crystal, symmetry, system, functional, remark, result
Ba3FeSn2O9, P-3m1, -, optPBE-vdW, -, density of states within about 0.4 eV of the Fermi energy 0.153 states/eV per atom; spin polarization near the Fermi level 30.37 %; largest on-site spin moment 3.200 μ_B
Rb2NaTa3S9, "P-3m1, trigonal", -, vdW-DF-C09, -, density of states within about 0.4 eV of the Fermi energy 0.340 states/eV per atom
ordered Hf0.5Ti0.5Au4Zn3, "Cmmm, orthorhombic", uniaxial strain ε = +2.4% along [100], DFT-r2SCAN, -, "density of states within about 0.4 eV of the Fermi energy 0.417 states/eV per atom; E(ε) − E(0) 1.822 meV per atom; σ (uniaxial, tension positive) 1.329 GPa"
La5Ga3, "P6_3/mcm, hexagonal", -, DFT-PBEsol, doubtful: it relaxed to a cell whose proportions differ from the given one's by over 8%, density of states within about 0.4 eV of the Fermi energy 1.325 states/eV per atom
D8m W5Si3, -, pressurized to 3 GPa, OFR2, -, density of states within about 0.4 eV of the Fermi energy 0.558 states/eV per atom
NaCuZrTe3, "Cmcm, orthorhombic", -, DFT-PBEsol, -, density of states within about 0.4 eV of the Fermi energy 0.193 states/eV per atom
SnMo3S2Se6, "P3m1, trigonal", -, HSE06+D3(BJ), -, density of states within about 0.4 eV of the Fermi energy 0.136 states/eV per atom
Sr3CoBi2O9, "P-3m1, trigonal", -, DFT-HSE06, -, density of states within about 0.4 eV of the Fermi energy 0.182 states/eV per atom; spin polarization near the Fermi level -52.74 %; largest on-site spin moment 2.656 μ_B
ordered Ge2.5Si2.5C, "Cm, monoclinic", uniaxial strain ε = +0.8% along [010], DFT-r2SCAN, -, "density of states within about 0.4 eV of the Fermi energy 0.104 states/eV per atom; E(ε) − E(0) 0.456 meV per atom; σ (uniaxial, tension positive) 1.223 GPa"
Ag12NiIn3, P4/mmm, -, DFT-PBEsol, -, density of states within about 0.4 eV of the Fermi energy 0.356 states/eV per atom
Pd8Sn3Pb, Pm, -, DFT-r2SCAN, -, density of states within about 0.4 eV of the Fermi energy 0.351 states/eV per atom
Y2Cu4As5, I4/mmm, -, DFT-PBEsol, -, density of states within about 0.4 eV of the Fermi energy 0.302 states/eV per atom; polycrystalline shear modulus in the Voigt-Reuss-Hill approximation 47.59 GPa; E_VRH 123.6 GPa; elastic modulus C11 175.1 GPa; elastic modulus C12 57.80 GPa; elastic modulus C13 80.79 GPa
Y5Ge2O12, "C2/m, monoclinic", uniaxial strain ε = -2.4% along [100], DFT-PBEsol, -, "density of states within about 0.4 eV of the Fermi energy 0.669 states/eV per atom; E(ε) − E(0) 4.953 meV per atom; σ (uniaxial, tension positive) -5.108 GPa"
TiAlN2, Cm, -, r2SCAN+rVV10, -, density of states within about 0.4 eV of the Fermi energy 0.305 states/eV per atom
HfFe2Pd9, "P4/mmm, tetragonal", +1% isotropic strain within the (110) plane, mTASK, -, density of states within about 0.4 eV of the Fermi energy 0.470 states/eV per atom; spin polarization near the Fermi level -19.60 %; largest on-site spin moment 3.790 μ_B
Cu2SiTe3, "Cm, monoclinic", Cm atomic arrangement, DFT-PBEsol, -, density of states within about 0.4 eV of the Fermi energy 0.340 states/eV per atom; configurational energy (Cc ordering taken as zero) 62.05 meV per atom
Nb3SnS5Se3, "P3m1, trigonal", pressurized to 0.5 GPa, TASK, -, density of states within about 0.4 eV of the Fermi energy 0.461 states/eV per atom
Pd8SbP2, "C2/m, monoclinic", +1.5% isotropic strain within the (100) plane, DFT-r2SCAN, -, density of states within about 0.4 eV of the Fermi energy 0.384 states/eV per atom; E(ε) − E(0) 5.264 meV per atom; half-trace of the in-plane stress tensor (compression negative) 3.501 GPa
CoPtCuAl3, "Cmmm, orthorhombic", -, DFT-r2SCAN, -, density of states within about 0.4 eV of the Fermi energy 0.386 states/eV per atom
FeCoPd4Cu10, "C2/m, monoclinic", with the lattice vectors of FeCoPd4Ni10, HSE12s, -, density of states within about 0.4 eV of the Fermi energy 0.233 states/eV per atom; spin polarization near the Fermi level -13.70 %; largest on-site spin moment 3.547 μ_B
TaCoSe5, Cmcm, -, rVV10, -, density of states within about 0.4 eV of the Fermi energy 0.723 states/eV per atom
ordered Sn2ZnS1.5Se1.5, "C2/m, monoclinic", with the lattice vectors of Pb4Zn2S3Se3, DFT-r2SCAN, -, density of states within about 0.4 eV of the Fermi energy 0.082 states/eV per atom
AuCuSnTe3, "P2_1/m, monoclinic", -, SOGGA, -, density of states within about 0.4 eV of the Fermi energy 0.448 states/eV per atom
CrAsSiO, "Pmmn, orthorhombic", ↑↓↑↓ spin order, DFT (LDA), doubtful, density of states within about 0.4 eV of the Fermi energy 0.321 states/eV per atom